When C at the coincidence interface between Mo(110) and bilayer graphene (area per solute 1.12 nm², commensurate at 16:22 surface cells, twist angle of 6.2°, in-plane strains of -0.1% and -2.6% in the graphene) is calculated with r²SCAN+rVV10 (remark: not checked against measurements; an idealized interface, with no sites tried inside the graphene), the lowest segregation energy, referenced to an interstitial site in bulk Mo (negative values favour segregation) is -1.84 eV.